First-principles data

According to r2SCAN, intermetallic Fe4NiPd3 [C2/m, #12] has a magnetization of 1.54 T and a Fermi-level spin polarization of -59 %.
At the r2SCAN+U level, FeSbF4 [C2/m, #12] shows a Vzz at the Fe nucleus of 11.5 ×10²¹ V/m², an EFG asymmetry parameter η at the Fe site of 0.90, a Vzz at the Sb nucleus of -49.2 ×10²¹ V/m², an EFG asymmetry parameter η at the Sb site of 0.46, a modulus of the antimony nuclear quadrupole coupling e²Qq/h of 646 MHz and a highest NQR transition frequency for Sb of 187 MHz.